First-principles data

Calculations on the etch step (*O)3Si(OH) + HF(g) + H2O(g) → (*O)2SiF(OH) + *OH + H2O(g) (HF breaking the Si-O back bond, with H2O as the proton's relay) on amorphous SiO2 with a surface concentration of 1.4 free –OH sites/nm² (Si site, reactant r(Si-O) = 1.62, 1.64, 1.64, 1.66 Å, rupture of the 1.66 Å bond, A_cell = 1.45 nm²) with rev-vdW-DF2//r2SCAN+rVV10 (remark: not checked against measurements; one patch of a glass that a learned potential made; one site of one small amorphous model; the surface is metastable, as it has a lower form) yield a combined adsorption energy E_ads of both molecules in the pre-reaction complex (negative if favourable) of -1.17 eV, a reaction energy ΔEr (free reactants → free products) of -1.91 eV, an overall reaction energy at the best site identified (reactants and products both separated) of -1.98 eV, an energy change on forming the adsorbed products from the separated reactants of -2.54 eV and an E_des of the gaseous product of 0.64 eV.
Calculations on the etch step (*N)2(*NH)Si(NH2) + HF(g) + HF(g) → (*N)(*NH)SiF(NH2) + *NH + HF(g) (HF breaking the Si-N back bond (to *N), with a second HF as the proton's relay) on β-Si3N4(0001) passivated by 6.0 NH2 and 6.0 NH per nm² (surface area of 1.50 nm² per cell) with ωB97M-V//r2SCAN+rVV10 with a CCSD(T) cluster correction (remark: not checked against measurements; a proton is already shared or passed in the adsorbed state) yield a combined adsorption energy of the two reactant molecules before reaction (negative = exothermic) of -1.30 eV.